Within GGA-PBE, Ge [R-3m, No. 166] (with +1.6% equibiaxial strain applied parallel to (111)) is found to have a unit cell dimension a of 4.141 Å and a c of 9.926 Å.